MACE-MPA-0 (machine-learned potential) predicts that LaHTeS [Pm, No. 6] has an arithmetic mean of the Voigt and Reuss shear moduli of 13.30 GPa, a modulus of elasticity (Hill average) of 33.96 GPa, a highest phonon frequency at q = 0 for the cell used in the calculation of 2540 1/cm, a Poisson's ratio (Voigt–Reuss–Hill average) of 0.276, an isotropic aggregate V_P of 3.055 km s⁻¹ and an isotropic aggregate V_S of 1.698 km s⁻¹.